Simulation summary

When WPd [P4/mmm, No. 123] is calculated with PBE, the atomic volume is 15 Å³/atom.